Simulation summary

formula & symmetry & case & method & remark & ΔH$_{f}$ [eV per atom] & expt. \\
\hline
RbCrSe2 & P-3m1 & - & DFT (r2SCAN) & - & -1.07 & - \\
CaMgSb & I4/mmm & - & hybrid DFT (HSE06) & doubtful: it includes the strain energy of another functional's geometry & -0.83 & - \\
Co2WSi2 & I4/mmm & - & r²SCAN+rVV10 & - & -0.08 & - \\
MgLu$_{3}$Rh$_{3}$Zn$_{2}$ & Amm2 & - & BEEF-vdW & doubtful: it includes the strain energy of another functional's geometry & -0.68 & - \\
A15 Nb3Ga & Pm-3n & - & rSCAN & - & -0.24 & - \\
Na$_{2}$TiO$_{3}$ & C2/c & - & SevenNet-0+D3(BJ) (machine-learned potential) & - & -2.54 & Na2TiO3 (phase not stated): formation enthalpy = -1576.1 kJ/mol (298 K) \\
La$_{3}$LuCr$_{4}$C$_{2}$Si$_{4}$ & Amm2 & - & PET-OMat-S (machine-learned potential) & - & -0.48 & - \\
Sr$_{2}$ZnO$_{2}$I$_{2}$ & I4/mmm & - & DFT (LDA) & doubtful: it includes the strain energy of another functional's geometry & -2.29 & - \\
IrAg2CuAl4 & P3m1 & - & DFT (r2SCAN) & - & -0.29 & - \\
K$_{2}$PdCdHgCl$_{8}$ & Cm & - & hybrid DFT (HSE06) & - & -1.24 & - \\
Sr$_{3}$Al$_{2}$SnO$_{9}$ & P$\bar{3}$m1 & - & DFT (r2SCAN) & - & -2.75 & - \\
Cs2SnCl3Br & I4mm & - & hybrid DFT (HSE06) & - & -1.65 & - \\
Na5AgAs2S8 & Pm & - & PET-OMAD-S (machine-learned potential) & - & -0.60 & - \\
WSSe & Pmma & - & rev-vdW-DF2 & doubtful: it includes the strain energy of another functional's geometry & -0.77 & - \\
WSi & P4/nmm & - & mBEEF & doubtful: it includes the strain energy of another functional's geometry & -0.18 & - \\
Ba$_{2}$CuZn & R3m & - & DFT-PBEsol & - & -0.11 & - \\
YZrBi & P4/nmm & - & MACE-MPA-0 (machine-learned potential) & - & -0.59 & - \\
Al$_{4}$B$_{2}$As$_{3}$Sb$_{3}$ & Cm & - & DFT-PBEsol & - & 0.01 & - \\
ordered Mg$_{0.5}$Cd$_{0.5}$S$_{0.75}$Se$_{0.25}$ & P4/mmm & - & AM05 & - & -0.93 & - \\
AlPSiS & P3m1 & - & r²SCAN+D3(BJ)-ATM & - & -0.62 & - \\
Ti$_{2}$Au$_{2}$C & R$\bar{3}$m & - & DFT (r2SCAN) & - & -0.65 & - \\
HfIn2 & Cmmm & - & hybrid DFT (HSE06) & doubtful: it includes the strain energy of another functional's geometry & -0.21 & - \\
TiMoAl$_{4}$ & Imma & - & MACE-MPA-0 (machine-learned potential) & - & -0.31 & - \\
Y$_{2}$Lu$_{2}$As$_{2}$SbBi & P2/m & - & PET-OMat-S (machine-learned potential) & - & -1.20 & - \\
Li$_{4}$Ba$_{4}$Bi$_{3}$Sb & I4mm & - & DFT-PBEsol & - & -0.91 & - \\
Al$_{3}$In$_{3}$P$_{2}$As$_{3}$Sb & Pmm2 & - & PET-OMAD-S (machine-learned potential) & - & -0.27 & - \\
Al6P5Sb & C2 & - & hybrid DFT (HSE06) & - & -0.63 & - \\
MgSc$_{2}$GeO$_{6}$ & R3 & - & DFT-PBEsol & - & -2.88 & - \\
Ba$_{3}$CaMg & Cmcm & - & r²SCAN+SOC & - & 0.04 & - \\
ordered CrTeBr$_{0.5}$I$_{0.5}$ & Pmm2 & atomically thin sheet, layer number N = 1 & r²SCAN+D3(BJ) & - & -0.69 & - \\
CuInSnSe$_{4}$ & Imma & - & mBEEF & doubtful: it includes the strain energy of another functional's geometry & -0.37 & - \\
Ti$_{5}$W & Cmmm & - & PET-MAD-S 1.6 (machine-learned potential) & - & 0.04 & - \\